Simulation summary

monoclinic FeHg13 (C2/m, no. 12) by GGA-PBEsol => average distance from the Hg site to its first coordination shell 3.273 Å